Relaxed structures from a DFT study of the gas-phase ligand exchange Ni(tmeda)Cl2 + Al(C2H5)3 → Ni(tmeda)(C2H5)Cl + Al(C2H5)2Cl; tmeda: tetramethylethylenediamine

They can include metastable forms and fragments. Learned potentials proposed many of the starting structures.

A free molecule (8 C, 1 Cl, 21 H, 2 N and 1 Ni atoms, triplet), relaxed in ωB97X-D3(BJ):
33
pbc="F F F"
Ni -0.898 0.602 -0.306
C -0.675 -0.006 -2.187
H 0.206 -0.656 -2.352
H -0.497 0.895 -2.806
C -1.943 -0.711 -2.687
H -2.832 -0.065 -2.577
H -2.16 -1.633 -2.117
H -1.893 -1.007 -3.752
C 0.882 2.499 1.127
H 1.875 2.881 1.429
H 0.302 2.219 2.014
H 0.318 3.29 0.617
N 1.025 1.345 0.224
C 1.797 1.74 -0.96
H 2.813 2.077 -0.681
H 1.278 2.562 -1.471
H 1.867 0.895 -1.656
C 1.664 0.209 0.913
H 2.494 0.555 1.558
H 2.101 -0.447 0.148
C 0.648 -0.566 1.741
H 0.187 0.1 2.484
H 1.15 -1.385 2.291
N -0.435 -1.089 0.889
C 0.012 -2.241 0.095
H -0.801 -2.557 -0.569
H 0.865 -1.969 -0.536
H 0.296 -3.085 0.752
C -1.594 -1.479 1.707
H -1.961 -0.604 2.258
H -1.327 -2.293 2.407
H -2.4 -1.824 1.046
Cl -2.365 1.747 0.958

A free molecule (8 C, 1 Cl, 21 H, 2 N and 1 Ni atoms, singlet), relaxed in ωB97X-D3(BJ):
33
pbc="F F F"
Ni -0.679 -0.389 -0.526
C -0.266 -1.14 -2.24
H 0.75 -1.578 -2.246
H -0.966 -1.976 -2.39
C -0.417 -0.133 -3.38
H -1.447 0.251 -3.416
H -0.192 -0.583 -4.365
H 0.254 0.737 -3.268
C -2.082 -0.483 2.131
H -1.689 -1.507 2.204
H -3.023 -0.518 1.571
H -2.255 -0.084 3.149
N -1.124 0.357 1.396
C -1.692 1.703 1.215
H -0.989 2.343 0.663
H -2.607 1.613 0.617
H -1.917 2.171 2.192
C 0.157 0.411 2.114
H 0.124 1.128 2.956
H 0.35 -0.581 2.546
C 1.26 0.781 1.146
H 1.101 1.8 0.768
H 2.248 0.764 1.642
N 1.251 -0.13 -0.023
C 1.807 -1.447 0.345
H 2.842 -1.343 0.721
H 1.803 -2.096 -0.537
H 1.187 -1.92 1.116
C 2.093 0.473 -1.072
H 2.146 -0.193 -1.938
H 1.652 1.426 -1.39
H 3.115 0.653 -0.688
Cl -2.797 -0.51 -1.012

The products' complex (1 Al, 12 C, 2 Cl, 31 H, 2 N and 1 Ni atoms, triplet), relaxed in ωB97X-D3(BJ):
49
pbc="F F F"
Ni -0.174 0.161 0.633
C 0.746 2.603 2.183
H 0.752 3.693 2.372
H 0.357 2.083 3.066
H 1.772 2.26 2.002
N -0.087 2.28 1.017
C 0.43 2.981 -0.168
H 1.492 2.733 -0.289
H -0.09 2.65 -1.077
H 0.318 4.077 -0.066
C -1.492 2.619 1.293
H -1.62 3.714 1.398
H -1.753 2.159 2.257
C -2.411 2.097 0.202
H -2.179 2.597 -0.749
H -3.46 2.347 0.441
N -2.251 0.643 0.007
C -3.122 -0.11 0.923
H -2.902 -1.181 0.829
H -4.188 0.067 0.685
H -2.927 0.185 1.96
C -2.585 0.288 -1.381
H -2.522 -0.799 -1.509
H -1.866 0.752 -2.07
H -3.606 0.626 -1.639
Cl 2.325 0.104 0.302
Cl -0.176 -1.869 -0.769
Al 2.021 -1.563 -1.168
C -0.27 -0.514 2.524
H 0.7 -0.227 2.968
H -1.049 0.021 3.102
C -0.458 -2.025 2.65
H -0.461 -2.368 3.702
H -1.403 -2.368 2.196
H 0.349 -2.569 2.132
C 2.158 -0.802 -2.972
H 1.835 -1.571 -3.699
H 3.222 -0.609 -3.204
C 1.342 0.481 -3.175
H 1.398 0.876 -4.205
H 0.273 0.311 -2.954
H 1.687 1.282 -2.501
C 2.975 -3.171 -0.601
H 4.065 -2.995 -0.654
H 2.756 -3.361 0.465
C 2.6 -4.403 -1.442
H 2.837 -4.252 -2.51
H 3.126 -5.319 -1.123
H 1.518 -4.614 -1.384

The reactants' complex (1 Al, 12 C, 2 Cl, 31 H, 2 N and 1 Ni atoms, triplet), relaxed in ωB97X-D3(BJ):
49
pbc="F F F"
Ni -0.146 -0.531 -0.306
C 2.403 -1.902 0.76
H 1.977 -1.786 1.761
H 3.088 -2.769 0.751
H 2.967 -0.99 0.534
N 1.347 -2.083 -0.252
C 2.002 -2.297 -1.558
H 1.241 -2.366 -2.343
H 2.613 -3.217 -1.53
H 2.661 -1.445 -1.775
C 0.511 -3.257 0.073
H 1.149 -4.123 0.33
H -0.059 -3.512 -0.831
C -0.438 -2.949 1.219
H 0.128 -2.609 2.098
H -0.986 -3.861 1.516
N -1.385 -1.877 0.85
C -1.96 -1.276 2.067
H -2.67 -0.491 1.781
H -1.17 -0.824 2.676
H -2.495 -2.042 2.657
C -2.497 -2.435 0.054
H -3.138 -1.619 -0.301
H -2.117 -2.952 -0.832
H -3.091 -3.128 0.677
Cl -0.974 -1.108 -2.356
Cl 0.72 0.66 1.7
Al 0.139 2.017 -0.043
C 1.328 1.235 -1.45
H 1.255 0.203 -1.831
H 0.983 1.806 -2.334
C 2.794 1.563 -1.132
H 3.489 1.26 -1.935
H 3.128 1.073 -0.202
H 2.938 2.645 -0.974
C 0.419 3.915 0.341
H 1.489 4.108 0.537
H -0.104 4.187 1.275
C -0.072 4.804 -0.814
H -1.148 4.654 -1.013
H 0.07 5.882 -0.622
H 0.456 4.575 -1.756
C -1.775 1.459 -0.259
H -2.052 1.885 -1.242
H -2.12 0.416 -0.366
C -2.571 2.134 0.872
H -3.654 1.923 0.822
H -2.217 1.816 1.867
H -2.455 3.229 0.84
